{"formula": "Ba-Zn-Bi compound Ba₂ZnBi₆", "sg": "C2/m", "xc": "r²SCAN+rVV10", "C_abs/V of a small sphere in water (400–700 nm) [μm²/μm³]": 17, "C_abs/V of a small sphere in water (700–1350 nm) [μm²/μm³]": 3.9}
{"formula": "Sc₈CN₃S₄", "sg": "R3̄m", "xc": "r2SCAN", "C_abs/V of a small sphere in water (400–700 nm) [μm²/μm³]": 11, "C_abs/V of a small sphere in water (700–1350 nm) [μm²/μm³]": 18}
{"formula": "Dy-Zn compound Dy₃Zn₁₁", "sg": "Immm", "xc": "r2SCAN", "C_abs/V of a small sphere in water (400–700 nm) [μm²/μm³]": 15, "C_abs/V of a small sphere in water (700–1350 nm) [μm²/μm³]": 4.5}
{"formula": "Hf-Co-Ni-Ga compound HfCoNiGa", "sg": "F4̄3m", "xc": "r2SCAN", "C_abs/V of a small sphere in water (400–700 nm) [μm²/μm³]": 12, "C_abs/V of a small sphere in water (700–1350 nm) [μm²/μm³]": 3.1}
{"formula": "Hf₂WRu₅B₂ (hafnium tungsten ruthenium boride)", "sg": "P4/mbm", "xc": "r2SCAN", "C_abs/V of a small sphere in water (400–700 nm) [μm²/μm³]": 6.9, "C_abs/V of a small sphere in water (700–1350 nm) [μm²/μm³]": 1.4}
{"formula": "Ca-Ga-Al compound CaGa₂Al", "sg": "Cmcm", "xc": "r2SCAN", "C_abs/V of a small sphere in water (400–700 nm) [μm²/μm³]": 9.8, "C_abs/V of a small sphere in water (700–1350 nm) [μm²/μm³]": 4.3}
{"formula": "La₄SbSeS₂", "sg": "P2/m", "xc": "r²SCAN+rVV10", "C_abs/V of a small sphere in water (400–700 nm) [μm²/μm³]": 16, "C_abs/V of a small sphere in water (700–1350 nm) [μm²/μm³]": 21}
{"formula": "Cs₃Ag₂CaCl₉ (cesium silver calcium chloride)", "sg": "P3̄m1", "xc": "r²SCAN+rVV10", "C_abs/V of a small sphere in water (400–700 nm) [μm²/μm³]": 7.3, "C_abs/V of a small sphere in water (700–1350 nm) [μm²/μm³]": 22}
{"formula": "Ba3Sb2F", "sg": "Cmcm", "xc": "r²SCAN+rVV10", "C_abs/V of a small sphere in water (400–700 nm) [μm²/μm³]": 10, "C_abs/V of a small sphere in water (700–1350 nm) [μm²/μm³]": 8.3}
{"formula": "Ba2Cu2Zn15", "sg": "R-3m", "xc": "r2SCAN", "C_abs/V of a small sphere in water (400–700 nm) [μm²/μm³]": 12, "C_abs/V of a small sphere in water (700–1350 nm) [μm²/μm³]": 3.3}
{"formula": "Ca-Zn-Ga compound CaZnGa", "sg": "P6₃/mmc", "xc": "r2SCAN", "C_abs/V of a small sphere in water (400–700 nm) [μm²/μm³]": 27, "C_abs/V of a small sphere in water (700–1350 nm) [μm²/μm³]": 3.7}
{"formula": "Ta-Ru-Pd compound TaRu₂Pd", "sg": "P4/mmm", "xc": "r2SCAN", "C_abs/V of a small sphere in water (400–700 nm) [μm²/μm³]": 7.4, "C_abs/V of a small sphere in water (700–1350 nm) [μm²/μm³]": 4.0}
{"formula": "Ba-Pd-Sn compound BaPd₂Sn₂", "sg": "C2/m", "xc": "r2SCAN", "C_abs/V of a small sphere in water (400–700 nm) [μm²/μm³]": 28, "C_abs/V of a small sphere in water (700–1350 nm) [μm²/μm³]": 7.1}
{"formula": "Fe-Co compound Fe₂Co", "sg": "Cmmm", "xc": "r2SCAN", "C_abs/V of a small sphere in water (400–700 nm) [μm²/μm³]": 15, "C_abs/V of a small sphere in water (700–1350 nm) [μm²/μm³]": 5.6}
{"formula": "Ti₃O (titanium oxide)", "sg": "Cmmm", "xc": "r2SCAN", "C_abs/V of a small sphere in water (400–700 nm) [μm²/μm³]": 13, "C_abs/V of a small sphere in water (700–1350 nm) [μm²/μm³]": 4.2}
{"formula": "Sc-Zr-Rh compound ScZr₃Rh₁₂", "sg": "P4/mmm", "xc": "r2SCAN", "C_abs/V of a small sphere in water (400–700 nm) [μm²/μm³]": 13, "C_abs/V of a small sphere in water (700–1350 nm) [μm²/μm³]": 2.9}
{"formula": "Sr-Au-In-Ga compound Sr₂Au₃InGa₄", "sg": "P4̄m2", "xc": "r2SCAN", "C_abs/V of a small sphere in water (400–700 nm) [μm²/μm³]": 22, "C_abs/V of a small sphere in water (700–1350 nm) [μm²/μm³]": 5.7}
{"formula": "Ni9IrZn2", "sg": "P4/mmm", "xc": "r2SCAN", "C_abs/V of a small sphere in water (400–700 nm) [μm²/μm³]": 14, "C_abs/V of a small sphere in water (700–1350 nm) [μm²/μm³]": 3.0}
{"formula": "Sc₆BBi₂", "sg": "Fm3̄m", "xc": "r2SCAN", "C_abs/V of a small sphere in water (400–700 nm) [μm²/μm³]": 14, "C_abs/V of a small sphere in water (700–1350 nm) [μm²/μm³]": 6.3}
{"formula": "La-Rh-In compound La₆Rh₂In", "sg": "C2/m", "xc": "r2SCAN", "C_abs/V of a small sphere in water (400–700 nm) [μm²/μm³]": 17, "C_abs/V of a small sphere in water (700–1350 nm) [μm²/μm³]": 4.7}
{"formula": "Pr2Ni7P4", "sg": "Pmn21", "xc": "r2SCAN", "C_abs/V of a small sphere in water (400–700 nm) [μm²/μm³]": 19, "C_abs/V of a small sphere in water (700–1350 nm) [μm²/μm³]": 6.4}
{"formula": "Hf4AuSiC2", "sg": "P-6m2", "xc": "r2SCAN", "C_abs/V of a small sphere in water (400–700 nm) [μm²/μm³]": 16, "C_abs/V of a small sphere in water (700–1350 nm) [μm²/μm³]": 6.6}
{"formula": "Sc-Ir-In-Al compound Sc₃IrIn₂Al₃", "sg": "P6̄2m", "xc": "r2SCAN", "C_abs/V of a small sphere in water (400–700 nm) [μm²/μm³]": 15, "C_abs/V of a small sphere in water (700–1350 nm) [μm²/μm³]": 5.6}
{"formula": "BaSrZn3", "sg": "Cmcm", "xc": "r²SCAN+rVV10", "C_abs/V of a small sphere in water (400–700 nm) [μm²/μm³]": 43, "C_abs/V of a small sphere in water (700–1350 nm) [μm²/μm³]": 5.7}
{"formula": "Sc-Pd-Cu compound ScPdCu", "sg": "I4mm", "xc": "r2SCAN", "C_abs/V of a small sphere in water (400–700 nm) [μm²/μm³]": 15, "C_abs/V of a small sphere in water (700–1350 nm) [μm²/μm³]": 9.9}
{"formula": "Y-Ni-In compound Y₃Ni₃In", "sg": "Cmcm", "xc": "r2SCAN", "C_abs/V of a small sphere in water (400–700 nm) [μm²/μm³]": 18, "C_abs/V of a small sphere in water (700–1350 nm) [μm²/μm³]": 5.9}
{"formula": "La-Ni-Ir compound LaNi₂Ir", "sg": "R3̄m", "xc": "r2SCAN", "C_abs/V of a small sphere in water (400–700 nm) [μm²/μm³]": 13, "C_abs/V of a small sphere in water (700–1350 nm) [μm²/μm³]": 3.1}
{"formula": "ThSi2", "sg": "I41/amd", "xc": "r2SCAN", "C_abs/V of a small sphere in water (400–700 nm) [μm²/μm³]": 16, "C_abs/V of a small sphere in water (700–1350 nm) [μm²/μm³]": 3.6}
{"formula": "LaAu8Al4", "sg": "I4/mmm", "xc": "r2SCAN", "C_abs/V of a small sphere in water (400–700 nm) [μm²/μm³]": 20, "C_abs/V of a small sphere in water (700–1350 nm) [μm²/μm³]": 3.7}
{"formula": "Pd-Cu-Ag compound PdCu₂Ag", "sg": "P4/mmm", "xc": "r2SCAN", "C_abs/V of a small sphere in water (400–700 nm) [μm²/μm³]": 23, "C_abs/V of a small sphere in water (700–1350 nm) [μm²/μm³]": 4.8}
{"formula": "Ca-Au-Zn compound Ca₃Au₄Zn₇", "sg": "C2/m", "xc": "r2SCAN", "C_abs/V of a small sphere in water (400–700 nm) [μm²/μm³]": 20, "C_abs/V of a small sphere in water (700–1350 nm) [μm²/μm³]": 3.2}
{"formula": "Ti₃NiRhIrGa₃", "sg": "P6̄", "xc": "r2SCAN", "C_abs/V of a small sphere in water (400–700 nm) [μm²/μm³]": 9.8, "C_abs/V of a small sphere in water (700–1350 nm) [μm²/μm³]": 2.7}